[r2SCAN+rVV10] SrCaZnSbAs (Cmc21, No. 36): electron effective mass along a = 0.15 m_0, electron m* (∥ c) = 0.77 m_0, m_e* along b = 1.1 m_0
[r2SCAN] Y4ScMg5 (P4/mmm, No. 123): modulus of elasticity in shear = 27.3 GPa, Young's modulus (Y) = 68.3 GPa, lateral contraction ratio ν = 0.25, theoretical density = 3.23 g/cm^3, hydrostatic bulk modulus = 45.7 GPa, universal anisotropy index A^U = 2.6
[r2SCAN] Sc2Mg2Cu2AuZn (P-4m2): Sc-site V_zz = 0.80 ×10²¹ V/m², asymmetry parameter η of the Sc EFG tensor = 0.98, absolute value of the nuclear quadrupole coupling constant of scandium = 4.25 MHz, highest zero-field quadrupole resonance frequency of the Sc nuclei = 0.816 MHz, Mg-site V_zz = 0.16 ×10²¹ V/m², asymmetry parameter η of the Mg EFG tensor = 0.98
[r2SCAN+rVV10] Cs3Rb2BaBr6 (C2/m, No. 12): average volume of cesium atoms by Bader partitioning = 42.9 Å3, average volume of rubidium atoms by Bader partitioning = 30.0 Å3, average volume of barium atoms by Bader partitioning = 32.1 Å3, average volume of bromine atoms by Bader partitioning = 48.5 Å3
[r2SCAN] ordered Ba0.2Sr0.3Ca0.5 (C2/c, No. 15): 5p orbital population per Ba atom (occupied states) = 6.0, E_F-referenced center of mass of the occupied Ba 5p partial DOS = -14.64 eV
[r2SCAN shifted to the HSE06 gap] CaBi2TiO6 (R3): ordinary index n_o at 589 nm (E ⊥ c) = 2.47, refractive index along the c axis at 589 nm = 2.34
[r2SCAN] ZrNb5C4 (C2/m) (remark: metallic, and in good metals electrons carry most of the heat): B/G = 2.12, speed of longitudinal sound waves = 7.10 km/s, transverse speed of sound = 3.82 km/s, average sound velocity = 4.27 km/s, Θ_D = 533 K, κ_min = 1.4 W/m·K
[r2SCAN] Ta2Au (Fmmm, No. 69): DOS at the Fermi level (SOC included) = 0.58 per eV per atom
[r2SCAN] ZrTi2Ni2Pd2As4 (Pm, No. 6): average volume of zirconium atoms by Bader partitioning = 13.9 Å3, average volume of titanium atoms by Bader partitioning = 10.4 Å3, average volume of nickel atoms by Bader partitioning = 12.6 Å3, average volume of palladium atoms by Bader partitioning = 18.2 Å3, average volume of arsenic atoms by Bader partitioning = 20.6 Å3
[r2SCAN shifted to the HSE06 gap] TlCaRhF6 (Imma): index of refraction for a-polarized light (589 nm) = 1.71, refractive index n_b at 589 nm = 1.61, refractive index along the c axis at 589 nm = 1.61
[r2SCAN+rVV10] Ac2GeTe (R-3m): plasma frequency = 0.50 eV, rms electron group velocity at E_F = 3.19 ×10⁵ m/s, resistivity–mean free path product (ρλ) = 711 ×10⁻¹⁶ Ω m², lowest free-carrier plasma energy = 0.39 eV, ω_p,max = 0.55 eV, resistivity–mean free path product along the best axis = 619 ×10⁻¹⁶ Ω m²
[r2SCAN] TiNbPt14 (P4/mmm, No. 123): mean ε2 over 800–2500 nm (interband only, no Drude term) = 65
[r2SCAN+rVV10] Na2InGaTe4 (I-4): n-type DOS effective mass = 0.24 m_0, effective density of states at the conduction band edge at room temperature = 2.9e+18 cm⁻³, ΔE to next CB = 0.74 eV, effective mass of holes = 0.58 m_0, m_h* (DOS) = 0.59 m_0, effective density of states in the valence band at room temperature = 1.1e+19 cm⁻³
[r2SCAN] Sc2AgZn2 (P4/mbm, No. 127): ρλ product along the least favorable axis = 20.5 ×10⁻¹⁶ Ω m²
[r2SCAN+U] BiNiV2O8 (P-3m1): m_n* parallel to the (001) plane = 16 m_0, electron m* (∥ c) = 2.3 m_0
[r2SCAN] TiCoPd (C2/m): d ln M/d ln V = 1.27, hydrostatic bulk modulus = 167 GPa